[PBEsol ΔSCF on r²SCAN+rVV10 geometries] pristine wurtzite ZnO(10-10), surface Zn atom (bonded to 3 O, and to Cl of the adsorbate; 0.1 Å above the adsorbate-free surface's top heavy atom; one of 3 alike) beside reacted MoO2Cl2 (split into ClMoO2 (on O and Zn) and Cl (on Zn)), coverage = 0.75/nm2 (remark: its lab check passed, but had no case like this; other products may be lower): core-level Zn 2p3/2 binding-energy shift (relative to the substrate's own line) = 0.57 eV